First-principles data

Formula & System & Functional & Remark & Total reaction energy per atom removed [eV] \\
\hline
5-coordinate surface site on α-AlF$_{3}$(01$\bar{1}$2) & reaction Al* + 3 F* + SiCl4(g) → Al vacancy + AlF2Cl(g) + SiFCl3(g) at a top Al atom (originally bonded to 5 F), simulation cell with a 1.92 nm² cross-section parallel to the surface & r2SCAN+rVV10 & this method missed its lab check on which materials etch & 5.36 \\